Simulation summary

When Mg2TiAl [P4/mmm] is calculated with PBEsol, the DOS near E_F (about ±0.2 eV) is 0.586 states/eV per atom, the mean carrier speed at the Fermi energy is 3.752 10⁵ m/s, the Hill shear modulus is 46.88 GPa, the E_Hill is 115.7 GPa, the elastic stiffness c11 is 104.5 GPa and the elastic stiffness c12 is 71.78 GPa.
When Ba2CoGa [R3m, No. 160] is calculated with r2SCAN+rVV10, the DOS near E_F (about ±0.2 eV) is 1.183 states/eV per atom.
We ran rev-vdW-DF2 on Sc3Ru2Cd [P4/mmm] (remark: doubtful) and found that its DOS near E_F (about ±0.2 eV) is 0.665 states/eV per atom.
We ran TPSS on SrRh2As2 [I4/mmm] and found that its DOS near E_F (about ±0.2 eV) is 0.597 states/eV per atom.
We ran PBEsol on YZrF6 [Fm-3m, No. 225] (ε_[110] = +1%, uniaxial) and found that its DOS near E_F (about ±0.2 eV) is 0.845 states/eV per atom, its E_strained − E_unstrained is 0.009 meV per atom and its σ_uniaxial (tensile > 0) is 0.033 GPa.
We ran BLYP on WNi4 [I4/m] and found that its DOS near E_F (about ±0.2 eV) is 0.996 states/eV per atom.
When rock salt InAs (+2% biaxial strain parallel to (001)) is calculated with r²SCAN, the DOS near E_F (about ±0.2 eV) is 0.571 states/eV per atom, the mean carrier speed at the Fermi energy is 7.661 10⁵ m/s, the E_strained − E_unstrained is 9.443 meV per atom and the ⟨σ_∥⟩ (tension positive) is 3.049 GPa.
When ZrZnCu [P-6m2] (on the lattice of ZrAuCu) is calculated with r²SCAN, the DOS near E_F (about ±0.2 eV) is 0.646 states/eV per atom, the mean carrier speed at the Fermi energy is 4.299 10⁵ m/s, the Drude ħω_p (rms average over x, y and z) is 4.667 eV, the in-plane Drude plasma frequency is 3.225 eV, the unscreened plasma frequency along c is 6.674 eV and the ρ × λ (directional average) is 11.04 10⁻¹⁶ Ω m².